formula & symmetry & system & theory & volume [Å³ per atom] \\
\hline
CuPt-type GaAs0.5Sb0.5 & - & -2% uniaxial strain along [1-100] & PBE & 27 \\
W5Mo2 & Fmmm & +1.5% biaxial strain in the (100) plane & PBE & 16 \\